We ran HSE06 on stannite Cu2ZnSiTe4 (space group I-42m) and found that its calculated largest spacing between adjacent energy levels near the Fermi level is 1.089 eV and its calculated HOMO-LUMO gap is 1.089 eV. In experiments on it, the band gap is 1.47 eV (stannite, 300 K, direct).
We ran r2SCAN+SOC on a W$_\text{Ti}$ center in TiAg$_{4}$ (space group C2/m) (1 in every 6 substituted) and found that its average DOS within approximately ±0.4 eV of the Fermi level is 0.743 states/eV per atom.
We ran PBEsol on Ba4Zn2In (space group R-3m) (remark: without LO-TO splitting) and found that its highest optical phonon frequency at Γ is 103 cm⁻¹.
We ran HSE06 on a neutral V$_\text{Se}$ center (3-fold site) in Cs$_{2}$SrSn$_{2}$Se$_{4}$ (space group C2/m) (27 atoms/cell) and found that its average outward displacement of the defect's nearest neighbors is -0.059 Å and its largest displacement of a host atom is 0.156 Å.
When Y$_{2}$Zn$_{2}$Al (space group P4/mbm) is calculated with PET-OMat-S (machine-learned potential), the incompressibility is 65 GPa.
When ZrTiSiGe (space group Pm) is calculated with PBEsol, the average DOS within approximately ±0.2 eV of the Fermi level is 0.355 states/eV per atom.
We ran HSE06 on InGaAl4Sb6 (space group P1, triclinic) and found that its calculated largest spacing between adjacent energy levels near the Fermi level is 1.245 eV and its calculated HOMO-LUMO gap is 1.245 eV.
When GaAsO4 (space group C2221) is calculated with MACE-MPA-0+D3(BJ) (machine-learned potential), the heat of formation is -1.66 eV atom⁻¹. When GaAsO4 (P3121) is measured, the formation enthalpy is -240.6 kcal/mol (298 K).
When the (010) face of CdGePAs (space group Cc) (4.1 Å thick film) is calculated with HSE06, the calculated band gap is 1.68 eV.
When Ba$_{2}$H$_{2}$Br$_{3}$Cl (space group Pm) is calculated with HSE06 (remark: doubtful: it includes the strain energy of another functional's geometry), the formation energy referenced to the P2/m phases of BaHBr$_{2}$ and BaHCl$_{2}$ is 7.179 meV/atom.
When Bi substituting for In in InSiTe3 (space group P-31m) (1 in 6) is calculated with r2SCAN+rVV10, the ΔE$_{sub}$ is 0.50 eV.
We ran rev-vdW-DF2 on a Cd$_\text{Pd}$ center in LaPd$_{2}$Ge (space group Pnma) (1 in every 16 substituted) and found that its average DOS within approximately ±0.4 eV of the Fermi level is 0.455 states/eV per atom.
When the (110) surface of CuI2Br (space group P21/m) (11.2 Å film) is calculated with r2SCAN+D3(BJ)-ATM (remark: doubtful: a missing or small moment may come from starting with too little spin, or none), the electron work function is 6.25 eV.
When Mg$_{3}$La$_{3}$Au$_{2}$In (space group P$\bar{6}$2m) is calculated with MACE-MPA-0 (machine-learned potential), the stiffness matrix element C44 is 33.18 GPa, the VRH Poisson's ratio is 0.326, the longitudinal wave speed c$_{L}$ in a polycrystal is 3.466 km s⁻¹, the transverse elastic wave velocity in the polycrystal is 1.761 km s⁻¹ and the Debye temperature derived from elastic moduli is 197.5 K.
We ran PBEsol on Au$_{3}$Ag$_{4}$In$_{2}$ (space group C2/m) and found that its incompressibility is 121 GPa.
We ran HSE06 on the (11$\bar{2}$0) face of Ti$_{3}$TaC$_{2}$N$_{2}$ (space group R$\bar{3}$m) (6.1 Å thick film) (remark: doubtful: it includes the strain energy of another functional's geometry) and found that its γ$_{surf}$ is 3.38 J/m2.
When ZrIr$_{6}$Al$_{5}$ (space group Cmmm) is calculated with SCAN+rVV10 (remark: doubtful: it includes the strain energy of another functional's geometry), the heat of formation is -1.10 eV atom⁻¹.
We ran LDA on a neutral Ga$_\text{i}$ center in In$_{3}$GaP$_{3}$Sb (space group Amm2) (32 atoms/cell) and found that its calculated HOMO-LUMO gap is 0.000 eV.
When an In$_\text{Fe}$ center in Rb$_{3}$FeO$_{3}$ (space group C2/m) (1 in every 4 substituted) is calculated with HISS, the calculated largest spacing between adjacent energy levels near the Fermi level is 3.896 eV, the calculated HOMO-LUMO gap is 3.896 eV, the total magnetic moment per cell is 5 Bohr magnetons and the maximum atom-resolved spin moment is 3.941 Bohr magnetons.
When the (100) face of Y$_{3}$PSb$_{2}$ (space group I4/mmm) (8.4 Å thick film) is calculated with r2SCAN+rVV10+SOC, the average DOS within approximately ±0.2 eV of the Fermi level is 0.206 states/eV per atom.
We ran r2SCAN-L on a Cu$_\text{Mo}$ center in dimolybdenum carbide (Mo$_{2}$C) (space group P$\bar{3}$1m) (1 in every 18 substituted) (remark: doubtful: it includes the strain energy of another functional's geometry) and found that its ΔE$_{sub}$ is 1.24 eV.
We ran PBEsol+DMFT on the (010) face of CoRhAs$_{2}$ (space group P2$_{1}$/m) (7.0 Å thick film) and found that its long-time d-shell moment in the paramagnet (maximum over sites) is 0.188 Bohr magnetons, its largest equal-time local magnetic moment of any d shell is 1.431 Bohr magnetons and its mass enhancement m*/m is 1.250.
When a neutral V$_\text{Si}$ center in Ni$_{7}$Si (space group Fm$\bar{3}$m) (32 atoms/cell) is calculated with r2SCAN+rVV10 (remark: doubtful), the total magnetic moment per cell is 16.15 Bohr magnetons.
When an Au$_\text{Ni}$ center in nickel cobaltite (NiCo$_{2}$O$_{4}$) (space group I4$_{1}$/amd) (1 in every 4 substituted) is calculated with vdW-DF, the average DOS within approximately ±0.4 eV of the Fermi level is 0.595 states/eV per atom, the near-E$_{F}$ spin polarization is -50.06 %, the total magnetic moment per cell is 6.959 Bohr magnetons and the maximum atom-resolved spin moment is 1.361 Bohr magnetons.
We ran HSE06 on yttrium arsenate (YAsO$_{4}$) (space group P6$_{2}$22) and found that its heat of formation is -2.36 eV atom⁻¹.
When Ba$_{2}$Pt$_{2}$Ga$_{2}$SnPbGe$_{2}$ (space group C2) is calculated with PET-OMAD-S (machine-learned potential), the atomic volume is 23.3 Å3/atom.
We ran HSE06 on TaNbPd12Zn2 (space group I4/mmm) and found that its incompressibility is 181 GPa.
When Ca substituting for Sr in Sr3Ni4Sb4 (space group I-42m) (1 in 9) is calculated with PBEsol, the ΔE$_{sub}$ is -0.02 eV.
When Zr substituting for Hf in Al4Hf2NbC6 (space group R-3m) (1 in 8) is calculated with r2SCAN, the average DOS within approximately ±0.4 eV of the Fermi level is 0.175 states/eV per atom.
We ran HSE06 on a Sn$_\text{Si}$ center in CaIrO3-type magnesium metasilicate (1 in every 12 substituted) and found that its a is 2.712 Å, its b-axis length is 9.156 Å, its unit-cell parameter c is 6.717 Å, its average distance from the dopant site to its 6 nearest neighbors is 2.009 Å and its ΔV$_{atom}$/V$_{atom}$ is 3.115 %.
When RhTeS2 (space group R-3m) is calculated with SevenNet-l3i5 (machine-learned potential), the stiffness matrix element C11 is 94.09 GPa, the stiffness matrix element C12 is 65.52 GPa, the stiffness matrix element C13 is 78.74 GPa, the stiffness matrix element C33 is 269.5 GPa and the stiffness matrix element C44 is -4.19 GPa.
We ran LDA on the (010) face of Fe$_{3}$Si$_{4}$ (space group C2/m) (9.0 Å thick film) and found that its net magnetization is 0.44 μB/atom.